First-principles data

crystal	symmetry	system	functional	remark	result
W dissolved interstitially in a-SiCN:H with 39% H	-	cell average, taking the minimum-energy configuration from each cell	PBEsol on r2SCAN geometries	not checked against measurements; the glass is a bond-switching model; this method may prefer other sites	(2+/1+) defect level above the top of the valence band 0.52 eV
[SbF4(OH)]²⁻ in aqueous solution	-	square pyramid, multiplicity 1	ωB97M-V/SMD//B3LYP-D4 with 12 explicit outer waters	-	total IAO charge of the explicit outer hydration shell -0.51 e
amorphous Ta3N5	-	reaction Ta-N + H2 → Ta-H + H-N of one molecule with one Ta-N bond, mean over 3 typical bonds	r2SCAN on r2SCAN+rVV10 geometries	barely checked against measurements; a learned potential made the glass; probably about 0.2 eV too low, to judge by coupled cluster on molecules; the search is unsure in glasses with a metal; many such bonds gave no path; at some sites the attacked bond doesn't fully break	transition-state energy relative to the gas-phase molecule and pristine glass 2.02 eV
amorphous In-Ga oxide (In:Ga = 2:1)	-	In atom (bonded to 6 O; 3.89 Å from the defect) at an O vacancy with one H 4.3 Å away (charge -1; as H on metal; the missing O was bonded to 2 In and 1 Ga; the metals nearest to the vacant site are In at 1.8 Å, In at 2.0 Å, In at 2.2 Å, In at 2.3 Å and In at 3.8 Å)	HSE06 on r2SCAN geometries	such values missed their lab check, which had only other elements; a learned potential made the glass; it may ionize in a larger cell; metals trap two of the electrons, and in HSE06 such forms are almost never as stable as charge +1	nuclear quadrupole interaction constant C_Q(¹¹⁵In) -187 MHz
gaseous Y(OH)(OiPr)2	-	name: hydroxodiisopropoxoyttrium	binary-encounter-Bethe (BEB) theory on Hartree-Fock orbitals with an ωB97M-V threshold	not checked against measurements	total electron ionization cross section at 10 eV 0.163 Å²; total electron ionization cross section at 12 eV 0.780 Å²; total electron ionization cross section at 15 eV 2.76 Å²; total electron ionization cross section at 20 eV 7.97 Å²; total electron ionization cross section at 30 eV 15.9 Å²; total electron ionization cross section at 50 eV 23.0 Å²
fluorinated monoclinic HfO2(001) with 7.6 × 10¹⁴ bridging F atoms/cm²	-	P atom (bonded to 3 H, and to Hf of the surface) of intact adsorbed PH3, adsorbed at an areal density of 0.95/nm²	PBEsol ΔSCF on r2SCAN+rVV10 geometries	not checked against measurements; one of several forms of this termination; the surface is metastable, as it has a lower form	P 2p3/2 BE shift from P with 3 bonded H neighbors in PH3 vapor 0.03 eV
otherwise hydrogen-terminated Si(110) surface	-	band of the Ge-H stretch of GeH2 bonded to Ge and Si (2 modes per cell) at the reacting site after the step Ge2H6(g) → Ge2H5* + H* (at two bonded surface atoms (bare Si and bare Si)), 1.3 nm² per periodic cell	rev-vdW-DF2	not checked against measurements; the product may have lower forms	IIR per cell (E ⊥ surface) 2.5 km/mol
α-AlF3(01-12) carrying one AlF3 adspecies	-	reaction Al* + 3 F* + iPrOH(g) → AlF2(OiPr)(g) + HF(g) at the added Al atom (originally bonded to 5 F), 1.92 nm² slab cell	HSE06-D3(BJ)//r2SCAN+rVV10	r2SCAN+rVV10 missed its lab check on which materials etch	overall energy of reaction per atom etched 3.62 eV
Si2Cl6* scission to SiCl2SiCl3* + Cl* on Si-terminated CoSi2 (111) precovered by 2.7 C5H4Et (EtCp) nm⁻²	-	slab cell with a surface area of 1.49 nm²	r2SCAN+rVV10//rev-vdW-DF2	the same calculation in rev-vdW-DF2 missed its lab check on clean surfaces' barriers; the barrier may be too high, as the path starts above the reactants' lowest state; the layer rearranges into a higher form than its reference, and a lower one may exist; the barrier may be too low, as DFT didn't follow the whole path	energy barrier for the surface reaction from the adsorbed initial state 2.10 eV; transition-state energy referenced to the vapor-phase reactant 1.65 eV
amorphous In-Ga-Zn oxide (In:Ga:Zn = 1:1:2)	-	Zn atom (bonded to 4 O; 3.87 Å from the defect) at an O vacancy holding two H (charge 0; as two H on metals; the missing O was bonded to 1 Ga and 2 Zn; nearest metals Ga at 1.9 Å, Zn at 1.9 Å, Zn at 2.1 Å, Zn at 3.1 Å and Ga at 3.3 Å)	r²SCAN	such values missed their lab check; a learned potential made the glass	C_Q(⁶⁷Zn) -30.2 MHz; electric-field-gradient (EFG) asymmetry η 0.46
bare m-ZrO2(-111) surface	-	N atom (bonded to 2 C and Ti; one of 2 alike) of intact adsorbed Ti(NMe2)4, adsorbed at an areal density of 0.75/nm²	PBEsol ΔSCF on r2SCAN+rVV10 geometries	its lab check passed, but had no case like this	EB(N 1s) (adsorbate-free surface E_vac = 0, calibrated to one experimental line) 402.67 eV
a free-standing (110) film of 10 cation layers cut from zinc blende (F-43m) ZnO	-	indexed on a 4.5 × 4.5 × 4.5 Å cell, 2×2 cell, with 6 H2O taken up on each face per 58 Å² cell	r2SCAN+rVV10	not checked against measurements	average bond length in cation layer 1 from the surface (averaged over both surfaces) 2.058 Å; average bond length in cation layer 2 from the surface (averaged over both surfaces) 1.967 Å; average bond length in cation layer 3 from the surface (averaged over both surfaces) 1.970 Å; average bond length in cation layer 4 from the surface (averaged over both surfaces) 1.967 Å; average bond length in cation layer 5 from the surface (averaged over both surfaces) 1.968 Å
protolytic elimination of HCl from PtCl2(CO)2 + HBr to form PtBrCl(CO)2 in the gas phase	-	-	transition-state theory with Eckart tunneling on CCSD(T)//ωB97X-D3(BJ)	the same calculation in ωB97M-V missed its lab check on rates; its basis overbinds saddles with such heavy atoms, so the barrier is probably too low	log10 k_HPL at 100 °C (k in cm³/molecule/s) -22.0; log10 k_HPL at 200 °C (k in cm³/molecule/s) -20.1; log10 k_HPL at 300 °C (k in cm³/molecule/s) -18.9; log10 k_HPL at 400 °C (k in cm³/molecule/s) -18.0
a-In-Zn-O (cation ratio In:Zn = 2:1)	-	O atom (bonded to 3 In and 1 Zn; 3.40 Å from the defect) at interstitial H (charge -1; as a hydroxyl; nearest metals Zn at 2.4 Å, Zn at 2.5 Å, In at 2.7 Å, In at 2.8 Å and In at 3.0 Å)	r²SCAN	not checked against measurements; a learned potential made the glass; metals trap two of the electrons, and in HSE06 such forms are almost never as stable as charge +1; includes a lasting rearrangement of the glass; without the cell's charged background, about 0.2 eV higher per unit of positive charge; with the core hole its sign may differ	initial-state chemical shift of the O 1s binding energy from its mean in the defect-free film -0.53 eV; defect-induced initial-state shift in the O 1s binding energy of the same atom 0.16 eV
bulk ScF3	Pm-3m	etch reaction ScF3(s) + 2 H2O(g) → ScF(OH)2(g) + 2 HF(g)	ωB97M-V//r2SCAN+rVV10	only r2SCAN+rVV10 has a lab check's verdict	overall energy of reaction per atom etched 4.93 eV
W vacancy near the interface of amorphous Al2O3 on monolayer WSe2	-	depth 3.2 Å in the WSe2 monolayer from interface 2, 6 Se neighbours	HSE06+D3(BJ)	one site in one model; the carrier is trapped on other atoms nearby; this method missed its lab check	isotropic HFCC (183W) of the atom with the largest spin population, charge state -4 -19.3 MHz
amorphous InGaZnO4 with 6.9 OH per nm²	-	band of the symmetric W-O stretch of O bonded to Ga and W (mixed with the Ga-O stretch of O bonded to Ga and W; one mode per cell) at the reacting site after the step O-H* + O-WF5* → (O)2WF4* + HF (earlier: WF6 binds at O-H and loses F as HF), 1.2 nm² cell	PBEsol	one small patch, and a learned potential made the glass; the product may have lower forms	bond length averaged over the stretching bonds 1.822 Å
atomic H adsorbed on Si-terminated MnP-type RhSi(011) (axes b < a < c) precovered with 15.2 H per nm²	-	slab cell with a surface area of 1.58 nm²	optB88-vdW//rev-vdW-DF2	the same calculation in rev-vdW-DF2 missed its lab check on clean surfaces	formation energy referenced to gas-phase H2 0.12 eV; coverage-induced change in adsorption energy from the clean surface (positive if weaker) 0.43 eV
amorphous In-Ga-Zn oxide (In:Ga:Zn = 3:1:2)	-	O atom (bonded to 1 In and 2 Ga; 3.58 Å from the defect) at an O vacancy holding one H (charge +1; as H on metal; the missing O was bonded to 1 In and 2 Zn; nearest metals Zn at 1.9 Å, Zn at 2.0 Å, In at 2.1 Å, In at 3.3 Å and Ga at 3.4 Å)	r²SCAN	such values missed their lab check; a learned potential made the glass	¹⁷O QCC (C_Q) 4.32 MHz; electric-field-gradient (EFG) asymmetry η 0.58
the reaction AlCl* + H* → Al* + HCl* on Al-terminated Ni2Al3(10-11)	-	-	harmonic transition-state theory on RPBE//rev-vdW-DF2	probably too high; only an estimate, as no saddle converged	log10 of the forward rate constant in s⁻¹ at 200 °C, per site at unit coverages -10.1; log10 of the forward rate constant in s⁻¹ at 300 °C, per site at unit coverages -5.8; log10 of the forward rate constant in s⁻¹ at 400 °C, per site at unit coverages -2.8; log10 of the site-normalized backward rate constant in s⁻¹ at unit coverages, 300 °C 11.1
N diffusion along the Σ5 (001) twist grain boundary in bcc Mo	-	-	r²SCAN	this method missed its lab check	energy of N in the substitutional position above its ground-state configuration there 1.77 eV; energy of N in the interstitial position above its ground-state configuration there 0.00 eV
reaction Al(CH3)* → Al* + CH3* on Al-terminated Al3Ta(110) precovered with 17.2 Al per nm²	-	slab cell with a surface area of 1.4 nm²	optB88-vdW//rev-vdW-DF2	the same calculation in rev-vdW-DF2 missed its lab check on clean surfaces' barriers; the saddle has no imaginary mode on a rigid slab	energy barrier for the surface reaction from the adsorbed initial state 0.70 eV; coverage-induced shift of the transition-state energy from its clean-surface value, both relative to the gas phase 0.00 eV
hydroxylated α-Al2O3(0001) surface with 15.3 bridging OH groups per nm²	-	band of the Si-N stretch of N bonded to two C and Si (one mode per cell) at the reacting site after the step O-H* + SiMe2(NMe2)2 → O-SiMe2(NMe2)* + HNMe2, 1.4 nm² per periodic cell	r2SCAN+rVV10	the product may have lower forms	proportion of the band due to the named motion 31 %
interstitial Rh in amorphous Si4O5N2	-	defect charge 0, energetically preferred site of each cell, arithmetic mean over cells	HSE06 on r2SCAN geometries	not checked against measurements; a learned potential made the glass	solution energy referenced to the isolated Rh atom -2.98 eV